Calculated properties

Q: What does Boltzmann equation in PET-MAD, on a structure that the potential relaxed and DFT didn't give for CuTh2AsN2 [P6_3/mmc, No. 194] (temperature: 300)?
A: The direction-averaged lattice thermal conductivity at 300 K from the phonon BTE with a machine-learning interatomic potential is 5.07 W m-1 K-1, the κ_L along the highest-κ_L direction (BTE, MLIP, 300 K) is 6.70 W m-1 K-1, the MLIP-BTE phonon thermal conductivity at 300 K, minimised over all directions is 1.82 W m-1 K-1, the κ_ph anisotropy ratio (max/min, 300 K, MLFF + BTE) is 3.68, the κ_L,avg (300 K, isotopically pure, BTE, MLIP) is 5.10 W m-1 K-1 and the MLIP-predicted mean relative line width of the phonon modes at 300 K from the Peierls-Boltzmann equation is 2.2 %.

Task: estimate the DFT-r2SCAN result for CaMg2SbN [P4/mmm, No. 123] (remark: without LO-TO splitting).
Answer: highest Γ-point phonon frequency 406 cm⁻¹

Task: estimate the DFT-r2SCAN result for PbYO2Cl [I4mm, No. 107].
Answer: volume per atom 19.6 Å3/atom

Task: estimate the DFT-PBEsol result for HoPd5Ge [P4/mmm, No. 123].
Answer: PBEsol orientation-averaged coefficient of linear thermal expansion α at 300 K in the full quasiharmonic approximation 11.1 ppm/°C and proportion of the expansion from γ > 0 modes offset by γ < 0 modes at 300 K in PBEsol 0.0 %

Task: estimate the r2SCAN+rVV10 result for Cs4Au2BiP [Amm2, No. 38].
Answer: volume per atom 38.2 Å3/atom

Task: estimate the r2SCAN, from the Fermi surface result for Hf5Si3 [P6_3/mcm, No. 193].
Answer: average plasma frequency 3.00 eV

Task: estimate the DFT-r2SCAN result for WPt [P4/mmm, No. 123].
Answer: ρ_calc 20.58 g/cc, formation energy with respect to competing phases 97 meV atom⁻¹, E_coh 6.99 eV atom⁻¹ and density of states at the Fermi level 0.70 per eV per atom

Q: What does DFT-r2SCAN give for NbSe4 [Pccm, No. 49]?
A: The E_f is -0.59 eV atom⁻¹.

Q: What does DFT-HSE06 give for Sr2NH [R-3m, No. 166]?
A: The magnetization M is 0.00 Bohr magnetons per atom.

Q: What does DFT-r2SCAN give for BeAuScS3 [P-3m1]?
A: The E_f is -1.31 eV atom⁻¹.

Q: What does PBEsol, for the best-conducting or the mean polarisation give for LiMgIn2 [I4/mmm, No. 139] (wavelength: 250, thickness: 10)?
A: The lowest plasmon energy (best-conducting or mean polarization) is 11.12 eV.

Task: estimate the r2SCAN+rVV10 result for Ba2TiSnO6 [Fm-3m, No. 225].
Answer: electron effective mass 3.58 mₑ

Task: estimate the DFT-PBE result for BaTeO3 [R3m, No. 160].
Answer: E_f -1.83 eV atom⁻¹

Q: What does DFT-r2SCAN give for YMn2H6 [F-43m, No. 216]?
A: The volume per atom is 8.2 Å3/atom.

Task: estimate the DFT-r2SCAN result for ScZrCd2 [Pm-3m].
Answer: E_f -0.21 eV atom⁻¹

Q: What does DFT-r2SCAN give for KTa(PO4)2 [C2/c, No. 15]?
A: The ρ_calc is 3.74 g/cc, the formation energy with respect to competing phases is -7 meV atom⁻¹ and the E_coh is 5.86 eV atom⁻¹.

Q: What does DFT-HSE06 give for TaO2F [Pmma]?
A: The high-frequency dielectric constant is 3.55, the min. optical phonon freq. (Γ point) is 41 cm⁻¹ and the highest zone-centre vibrational frequency including the LO shift is 1058 cm⁻¹.

Q: What does DFT-r2SCAN give for ordered Na0.75Li0.25F [R-3m, No. 166]?
A: The calculated smallest direct gap is 7.63 eV.

Task: estimate the r2SCAN+rVV10 result for Ba2AgS2Br2 [I4/mmm, No. 139].
Answer: E_f -1.83 eV atom⁻¹

Q: What does r2SCAN+rVV10 give for Rb3Ge2I2Br5 [Fmm2, No. 42]?
A: The E_f is -1.23 eV atom⁻¹.

Task: estimate the DFT-r2SCAN result for Sr3GeS4 [R3m].
Answer: hole effective mass in the heaviest direction 0.53 mₑ, vertical energy spacing from the valence band edge to the next band below 2.30 eV, minimum CB to CB+1 separation ΔE_min around the CBM 0.66 eV and closest approach in energy of the top valence band to the next lower band around the VBM 2.14 eV

Q: What does r2SCAN+rVV10 give for LaThN2Br [C2/m, No. 12]?
A: The ρ_calc is 7.33 g/cc, the formation energy with respect to competing phases is -56 meV atom⁻¹ and the E_coh is 6.41 eV atom⁻¹.

Task: estimate the DFT-r2SCAN result for RbAg2P4 [I4/mmm, No. 139].
Answer: E_f -0.19 eV atom⁻¹

Q: What does r2SCAN, from the optical spectrum give for Pd2GaSb [Pmn2_1, No. 31] (wavelength: 633, thickness: 10)?
A: The Drude plasma frequency is 4.80 eV.